First-principles data

HSE06 hybrid DFT gives Tl2HgSe2(010) (Pbam) (11.4 Å thick) a surface formation energy of 0.2 J m-2. DFT (PBEsol) gives HgPbO3(11-20) (R-3) (11.6 Å thick) a surface formation energy of 0.8 J m-2. HSE06 hybrid DFT predicts that Ag8Al3(001) (C2/m) (10.1 Å thick) (remark: doubtful: it includes the strain energy of another functional's geometry) has a surface formation energy of 1.1 J m-2. r2SCAN meta-GGA predicts that VNiGe(010) (Pnma) (7.2 Å thick) (remark: doubtful) has a surface formation energy of 2.0 J m-2. r2SCAN meta-GGA gives ordered Hg0.75Zn0.25Se(100) (I-42m) (15.0 Å thick) a surface formation energy of 0.4 J m-2. r2SCAN meta-GGA gives ordered InP0.75As0.25(11-20) (P3m1) (8.4 Å thick) a surface formation energy of 0.6 J m-2. SG4 gives the (100) surface of HfAg3 (P4/nmm) (6.4 Å film) (remark: doubtful: it includes the strain energy of another functional's geometry) a surface formation energy of 1.6 J m-2. r2SCAN+D3(BJ)-ATM gives the (110) surface of KO (Cmce) (4.8 Å film) a surface formation energy of 0.5 J m-2. r2SCAN+D3(BJ)+SOC gives Ti3Zn2Ga(110) (P4/mmm) (5.9 Å thick) (remark: doubtful: it includes the strain energy of another functional's geometry) a surface formation energy of 2.1 J m-2. DFT (PBEsol) gives La2OSe2(110) (Cmc2_1) (16.1 Å thick) a surface formation energy of 0.9 J m-2. DFT (PBEsol) gives Fe6PtPdNi2(110) (P4mm) (5.6 Å thick) a surface formation energy of 2.4 J m-2. SevenNet-l3i5 (machine-learned potential) predicts that corundum-type vanadium sesquioxide(10-11) (6.0 Å thick) has a surface formation energy of 1.7 J m-2. DFT (PBEsol) predicts that TaNiCu(11-20) (P-6m2) (4.1 Å thick) has a surface formation energy of 2.4 J m-2. r2SCAN+SOC gives Mg3Y2Cu(10-10) (P6_3/mmc) (15.2 Å thick) (remark: doubtful: it includes the strain energy of another functional's geometry) a surface formation energy of 1.0 J m-2. DFT (PBEsol) predicts that Pd2Au3CuSn6(110) (C2/m) (4.1 Å thick) has a surface formation energy of 0.8 J m-2. r2SCAN meta-GGA predicts that the (110) surface of Ti2Al3 (P4/m) (8.9 Å film) has a surface formation energy of 2.4 J m-2. DFT (PBEsol) predicts that the (010) surface of K4ThO4 (C2/m) (3.7 Å film) has a surface formation energy of 0.5 J m-2. AM05 gives Heusler HfNi2Ga(110) (4.2 Å thick) (remark: doubtful: it includes the strain energy of another functional's geometry) a surface formation energy of 2.1 J m-2. SOGGA predicts that ordered Cd0.2Hg0.8S0.4Se0.6(100) (Imm2) (8.5 Å thick) (remark: doubtful: it includes the strain energy of another functional's geometry) has a surface formation energy of 0.2 J m-2. r2SCAN meta-GGA predicts that ScZrCoSi2(010) (C2/m) (7.7 Å thick) has a surface formation energy of 2.4 J m-2. HSE06 hybrid DFT predicts that UMoC2(010) (Pnma) (7.9 Å thick) (remark: doubtful: it includes the strain energy of another functional's geometry) has a surface formation energy of 3.1 J m-2. DFT (PBEsol) predicts that PtAg2(10-11) (P-3m1) (6.9 Å thick) has a surface formation energy of 1.6 J m-2. MACE-MPA-0 (machine-learned potential) predicts that LaScNiP2(10-10) (P6_3mc) (10.4 Å thick) has a surface formation energy of 1.6 J m-2. DFT (PBEsol) predicts that Bi3AsSe2(010) (C2/c) (20.7 Å thick) has a surface formation energy of 0.4 J m-2.